DFT results

cobalt silicide (CoSi) in P2₁3, B at a vacancy trap on the Si sublattice, B coordinated by 7 Co and 6 Si, vacancy formation energy included, B from B₂H₆ releasing H₂, removed Si referenced to elemental Si
functional: RPBE on rescaled r²SCAN geometries
remark: not checked against measurements
E_sol (no ZPE): 1.72 eV
energy of solution corrected for zero-point vibrations using r2SCAN frequencies: 1.34 eV

splitting of surface-bound CH₃CH₂I into surface-bound C₂H₅ and I on the iridium (111) surface already carrying 1.9 ethylcyclopentadienyl ligands per square nanometer, 1.61 nm² of surface per periodic cell
functional: optB88-vdW//rev-vdW-DF2
remark: the same calculation in rev-vdW-DF2 missed its lab check on clean surfaces' barriers; further bonds break past the saddle
transition-state energy relative to the adsorbed reactant: 0.44 eV
reverse barrier height, E_b,rev, from products at infinite separation on the surface: 1.64 eV

a-InGaZnO (In:Ga:Zn = 2:3:1), O atom (neighbours Ga at 1.85 Å (which has 4 O), In at 2.09 Å (5 O), In at 2.14 Å (5 O)), non-defective cell, melt-quench realization 7, spectrum broadened by 1 eV, photon energies calibrated using the experimental ZnO peak
functional: LAK with a full core hole on r²SCAN geometries
remark: such values missed their lab check; a learned potential made the glass
O K-edge absorption threshold (taken at a cross-section of 0.25 Mb): 531.35 eV
E_centroid (O K-edge XAS, 528–548 eV): 538.42 eV
position of the 1st of 5 absorption peaks at the O K edge: 532.5 eV
energy of the 2nd of 5 peaks in the O K-edge XANES: 537.7 eV
photon energy at the 3rd of 5 O K-edge absorption maxima: 539.7 eV
energy position of peak 4 of 5 in the O K-edge X-ray absorption near-edge structure: 544.0 eV

bare (111) face of Pt, one impact of a neutral 4 eV Xe atom, θ_i = 45° from the normal, impact parameters b_1 = 0.89 Å and b_2 = 1.11 Å (both top-layer Pt), T_s = 0 K, at F_max on the projectile
functional: DFT (r2SCAN)
remark: not checked against measurements; one trajectory, not a mean
potential energy relative to the slab at rest and the projectile at infinity: 1.94 eV

hexagonal La₂O₃, Ti_La, N↑ − N↓ equivalent to 0 μB at q = -1 and 1 μB at q = -2
functional: r²SCAN + one-dimensional multiphonon theory with HSE06 coupling
remark: the spin is unsure; a lower electronic state was found; from an extrapolated curve; such values missed their lab check badly, and real capture can be far faster
electron capture cross section by direct multiphonon emission at 300 K for the defect in charge state -1: 3.4e-19 cm²

AlN(10-10) with 1 ML NH₂ atop surface Al and 1 ML H atop surface N (one per site), band of the bend of NH bonded to three Al (the 2nd highest in wavenumber of 4 such; one mode per cell) at the reacting site before the step N-H* + N-Hf(NH2)3* → (N)2Hf(NH2)2* + NH3 (earlier: HfCl4 binds at N-H and loses Cl as HCl, then NH3 replaces the grafted group's Cl with NH2, releasing HCl (three times)), cell covering 0.9 square nanometres
functional: r²SCAN+rVV10
harmonic frequency: 990 cm-1
harmonic vibrational frequency upon H-to-D isotopic substitution: 790 cm-1

the aqueous oxidation of the Si-Ge bond of Si(GeH3)(OH)2-GeH3 (a cluster model of SiGe) by H2O2, 1 further explicit water, etchant at 1 mol/L, multistep oxidation
functional: ωB97M-V/C-PCM//B3LYP-D4
remark: this method missed its lab check; the change with temperature is unreliable; ωB97M-V's barriers for Ge and SiGe are far above those from measured etch rates
log10 of the pseudo-first-order Eyring rate constant per bond in s⁻¹ at 80 °C and 1 mol/L etchant: -4.5

amorphous InGaZnO4, O atom (bonded to 2 In and 1 Ga; 3.49 Å from the defect) at an O vacancy with one H 3.5 Å away (charge -1; as H on metal; the missing O was bonded to 3 In and 1 Ga; the metals nearest to the vacant site are In at 1.6 Å, In at 1.8 Å, In at 2.2 Å, Zn at 3.5 Å and Ga at 3.6 Å)
functional: DFT (r2SCAN)
remark: such values missed their lab check; a learned potential made the glass; metals trap two of the electrons, and in HSE06 such forms are almost never as stable as charge +1
¹⁷O quadrupole coupling C_Q (eQV_zz/h): 5.13 MHz
quadrupolar asymmetry parameter η_Q: 0.45

reactant complex of the gas-phase oxidative addition MoHCp(CO)2 + Si2H6 → MoH(SiH3)2Cp(CO)2, S = 0
functional: PW6B95-D3(BJ)//ωB97X-D3(BJ)
remark: not checked against measurements
enthalpy at 298 K with respect to the infinitely separated reactants: -144.0 kJ mol⁻¹

niobium carbide (NbC) in Fm-3m, Cd_C
functional: optB86b-vdW on r²SCAN geometries
remark: not checked against measurements
dissolution energy of Cd with bulk Cd and diamond as reference states: 5.93 eV

α-cristobalite SiO2(101) with 4.9 single silanols per nm², band of the O-H stretch of OH bonded to Ge (one mode per cell) at the reacting site after the step Ge-O-H* + HfCl4 → Ge-O-HfCl3* + HCl (earlier: GeCl4 binds at O-H and loses Cl as HCl, then H2O replaces the grafted group's Cl with OH, releasing HCl (three times)), 1.6 nm² cell
functional: r²SCAN+rVV10
remark: not checked against measurements; the product may have lower forms
integrated IR absorption intensity per cell, polarised along the surface normal: 8.1 km/mol

NiAl(100) slab with one Rh atom substituted at the Ni site 1.4 Å below its Al-terminated surface
functional: rev-vdW-DF2
Rh z-coordinate relative to the top atoms of the clean slab (positive towards vacuum): -1.12 Å
off-site displacement of Rh: 0.24 Å
Rh–Al NN distance: 2.47 Å
Rh–Ni NN distance: 2.87 Å
partial charge on Rh from Bader analysis: -2.55 e
maximal displacement magnitude among host atoms: 0.16 Å